We ran DFT (r2SCAN) on interstitial O in amorphous In-Ga oxide (In:Ga = 1:1) (at a site where it rests at charge 0 as a peroxide ion, with O bonded to Ga at 1.93 Å, Ga at 1.94 Å, and O bonded to Ga at 1.98 Å, In at 2.15 Å) (remark: a learned potential made the glass; not checked against measurements, and a related check on crystals missed; the RPA puts such levels lower in energy; one site in one model; includes a lasting rearrangement of the glass) and found that its transition level below conduction band (0/-2) is 1.20 eV.
When AlSn3Zr5 (P6_3/mcm) (cell and coordinates from the r²SCAN meta-GGA) is calculated with r²SCAN + Boltzmann transport with a constant mean free path (remark: this method missed its lab check; the bands' parts of the mean Hall coefficient nearly cancel, so unequal scattering could change even its sign; so anisotropic that a polycrystal's value can lie far from the mean), the apparent carrier density from the size of the mean Hall coefficient at 295 K is 7.76 ×10²² cm⁻³ and the Hall mobility at 295 K per nm of mean free path is 0.367 cm²/(V s).
When an O atom (in Cl3GeH2HfO3; bonded to H and Ge; accepting an H bond from O, donating an H bond to O; one of 2 alike) of the adsorbed product of the step Ge-O-H* + HfCl4 → Ge-O-HfCl3* + HCl (earlier: GeCl4 binds at O-H and loses Cl as HCl, then H2O replaces the grafted group's Cl with OH, releasing HCl (three times)) on low-cristobalite SiO2 (101) facet terminated by single silanols at 4.9/nm² (adsorption density 0.61 nm⁻²) is calculated with HSE06 ΔSCF on r²SCAN+rVV10 geometries (remark: its lab check passed, but had no case like this; the product may have lower forms), the core-level O 1s binding energy (from the vacuum level of the adsorbate-free surface, calibrated to one measured line) is 537.88 eV and the core-level O 1s binding-energy shift (relative to the substrate's own line) is -0.07 eV.
When the gas-phase reaction Ti(NMe2)2(OiPr)2 → Ti(NMe2)(OiPr)2 + NMe2 is calculated with a collision-limit estimate on CCSD(T)//PBE0-D3(BJ) (remark: not checked against measurements), the log10 of an upper bound on the high-pressure rate constant in s⁻¹ (200 °C) is -15.0, the log10 of an upper bound on the high-pressure rate constant in s⁻¹ (300 °C) is -8.8 and the log10 of an upper bound on the high-pressure rate constant in s⁻¹ (400 °C) is -4.5.
We ran LAK on r²SCAN geometries on a Zn atom (bonded to 4 O; 3.64 Å from the defect) at an O vacancy holding one H (charge +1; as H on metal; the missing O was bonded to 2 Ga and 1 Zn; nearest metals Ga at 1.7 Å, Ga at 1.9 Å, Zn at 2.0 Å, In at 3.2 Å and Zn at 3.4 Å) in amorphous In-Ga-Zn oxide (In:Ga:Zn = 1:1:2) (remark: such values missed their lab check; a learned potential made the glass) and found that its quadrupole coupling C_Q of ⁶⁷Zn is 12.6 MHz.
We ran r²SCAN+rVV10 on the reaction CH3(g) + H* → CH4(g) (abstraction by a radical) at a surface C atom on H-terminated 4H-SiC(000-1) (0.98 nm² surface cell) and found that its zero-point correction to the activation barrier (from the adsorbed state) is -0.06 eV, its zero-point correction to the transition-state energy (relative to the separated reactants) is -0.03 eV, its zero-point correction to the adsorption energy before reaction is 0.03 eV and its zero-point correction to the reaction energy (from the separated reactants to the separated products) is 0.11 eV.
We ran B2GP-PLYP-D3(BJ)//ωB97X-D3(BJ) on gaseous allyl (name: allyl radical) and found that its adiabatic ionization energy is 7.97 eV and its adiabatic electron affinity is 0.47 eV.
We ran DFT (LDA) on rutile TiO2 with 2 Al for Ti and 1 O vacancy in 16 formula units (lowest arrangement found, (101) film clamped to the lattice of IrO2, space group Cm, the ideal rutile cell's axes) (remark: not checked against measurements; the rutile cell can't hold a distortion that may lower it; functionals give different space groups; for one orientation of the dopants; undoped rutile TiO2 comes out much too soft; includes local shifts around the defects) and found that its mean polar displacement of Ti along a is 0.035 Å, its mean polar displacement of Ti along b is 0.033 Å and its mean polar displacement of Ti along c is 0.000 Å.
When gaseous In(OH)2⁺ (singlet, cation of: dihydroxoindium) is calculated with ωB97X-D3(BJ), the In-O distance (center to ligand) is 1.883 Å and the O-In-O angle is 171 degrees.
When the elementary step AlH(CH3)2Cl* + * → Al(CH3)2Cl* + H* on Al3Ti(110) with Al termination is calculated with harmonic transition-state theory on r²SCAN+rVV10//rev-vdW-DF2 (remark: the same calculation in rev-vdW-DF2 missed its lab check on barriers; no saddle was found on the path), the log10 of the forward rate constant in s⁻¹ (200 °C) is 10.9, the log10 of the forward rate constant in s⁻¹ (300 °C) is 11.5 and the log10 of the forward rate constant in s⁻¹ (400 °C) is 11.9.
We ran DFT (r2SCAN) on the Cu impurity in a Σ5(001) twist boundary of FCC Rh (on Rh sites, solute coverage 1.38 atoms/nm²) and found that its shortest Cu-Rh distance is 2.45 Å, its Bader charge of the Cu solute is 0.21 e and its expansion normal to the boundary, relative to the clean one is -0.02 Å.
We ran HSE06 on r²SCAN geometries on an In atom (bonded to 5 O; 3.76 Å from the defect) at an O vacancy holding two H (charge 0; as two H on metals; the missing O was bonded to 1 In, 1 Ga and 2 Zn; nearest metals In at 1.9 Å, Ga at 2.0 Å, Zn at 2.1 Å, Zn at 2.2 Å and Zn at 3.6 Å) in amorphous phase of In-Ga-Zn-O with 2:1:1 cation stoichiometry (remark: such values missed their lab check, which had only other elements; a learned potential made the glass) and found that its quadrupole coupling C_Q of ¹¹⁵In is 239 MHz.
When Ga-site Al with added H close to the a-HfO2/a-InGa3Zn2O8 interface (1.1 Å from interface 1 on the amorphous InGa3Zn2O8 side) is calculated with HISS (remark: one site in one model; shallow levels aren't counted), the stable charge across the gap of amorphous InGa3Zn2O8 is 1 e.
When the reactant complex of the gas-phase reaction H2O + Si(OH)3(Si(OH)3) → SiH(OH)3 + Si(OH)4 (singlet; second reactant: a molecular model of an oxygen vacancy, which is an Si-Si bond; surface modeled: silica) is calculated with PW6B95-D3(BJ)//ωB97X-D3(BJ) (remark: not checked against measurements), the enthalpy at 298 K relative to the separated reactants is -35.9 kJ/mol.
When the gas-phase dissociative electron attachment e⁻ + GeMe(OH)3 → Ge(OH)3⁻ + CH3 is calculated with ωB97M-V//ωB97X-D3(BJ) (remark: not checked against measurements), the thermochemical threshold energy at 0 K is 0.93 eV.
We ran hybrid DFT (HSE06) on antisite As on the Ga sublattice in zincblende AsGa (charge +1, spin 1/2, about Td symmetry, nucleus: As with 3 Ga at 2.47 to 2.48 Å and 1 As at 2.54 Å, with the most spin, mean of 4 alike) and found that its quadrupole coupling eQVzz/h of ⁷⁵As is 130 MHz, its field-gradient asymmetry η is 0.00, its net spin on the atom (in its Voronoi cell) is 0.165 electrons, its net s spin on the atom (in its PAW sphere) is 0.008 electrons and its net p spin on the atom (in its PAW sphere) is 0.083 electrons.